First-principles data

According to DFT (r2SCAN), tetragonal SnIn2Ca5 (#140) has a real part of the dielectric constant at a wavelength of 633 nm of -1.9 and an ε″(633 nm) of 16. At the DFT (r2SCAN) level, hexagonal InCr4GeN2 (#187) shows a number of electrons in occupied 4s states per Ge atom of 1.4, an E_F-referenced center of mass of the occupied Ge 4s partial DOS of -8.90 eV, a number of electrons in occupied 4p states per Ge atom of 2.9, an E_F-referenced center of mass of the occupied Ge 4p partial DOS of -3.43 eV, a number of electrons in occupied 2p states per N atom of 4.2 and an E_F-referenced center of mass of the occupied N 2p partial DOS of -5.78 eV.